Calculated properties

crystal	space group	system	theory	remark	result	experiment
tetragonal I$_{3}$Li$_{6}$N	I4/m	-	PBEsol+D3(BJ)	-	volume 19 Å³/atom	-
orthorhombic Co$_{5}$Fe$_{6}$Pd	Pmmm	-	PBEsol	-	net magnetic moment 2.1 μB/atom	-
cubic MgO$_{8}$PbPt$_{6}$	Pm$\bar{3}$	-	MACE-MPA-0 (machine-learned potential)	-	formation energy -0.8 eV/atom	-
orthorhombic CdHg$_{2}$Te$_{3}$	Imm2	-2.4% biaxial strain in the (001) plane	MACE-MPA-0 (machine-learned potential)	-	energy relative to the unstrained cell 4.987 meV/atom; mean in-plane stress, positive in tension -0.912 GPa	-
monoclinic Al$_{4}$CuRu	P2$_{1}$/m	+3% uniaxial strain along [001]	WC	-	density of states within about 0.4 eV of the Fermi level 0.411 states/eV per atom	-
Na2CaSiO4	I-42m	-	PBEsol	-	formation energy -2.5 eV/atom	-
tetragonal InPbS$_{2}$	P4/mmm	-	r2SCAN	-	volume 25 Å³/atom	-
hexagonal LiIO$_{3}$ (lithium iodate)	P6$_{3}$	-2% biaxial strain in the (0001) plane	PBE	-	energy relative to the unstrained cell 4.196 meV/atom; mean in-plane stress, positive in tension -2.193 GPa	-
orthorhombic SSeSn$_{2}$	Pmm2	-	PBE	-	formation energy -0.4 eV/atom	-
Sr2HfSnO6	I4/m	-3% uniaxial strain along [110]	PBE	-	mean electron effective mass 0.39 m_e	-
β-trigermanium tetranitride	P6$_{3}$/m	-	SevenNet-l3i5+D3(BJ) (machine-learned potential)	-	formation energy -0.2 eV/atom	Ge3N4 (phase not stated): formation enthalpy -61.9 kJ/mol (298 K)
rhombohedral AlInSb$_{2}$	R3m	-	r2SCAN+D3(BJ)	doubtful: it includes the strain energy of another functional's geometry	energy relative to the F-43m structure 0.24 meV/atom	-